Computed values

Within r2SCAN+SOC, tetragonal cesium manganese chloride Cs2MnCl5 in No. 107 is found to have an orbital magnetic moment of manganese with spins along c of -0.007 μB and an orbital magnetic moment of manganese with spins along the a axis of 0.007 μB.

Within r2SCAN+SOC, Eu2IBr3 in P63mc is found to have an orbital magnetic moment of iodine with spins along c of 0.004 μB and an orbital magnetic moment of iodine with spins along the a axis of 0.004 μB.

Within r2SCAN+SOC, monoclinic Ni-Rh-Ir compound Ni3Rh3Ir2 in No. 12 is found to have a m_orb(Ir) for M ∥ [1 0 0.72] of -0.010 μB and an Ir orbital moment for magnetization along the b axis of 0.012 μB.

Within r2SCAN+SOC, monoclinic chromium tantalum oxide CrTaO4 in No. 12 is found to have a m_orb(Cr) for M ∥ [1 0 0.20] of -0.030 μB.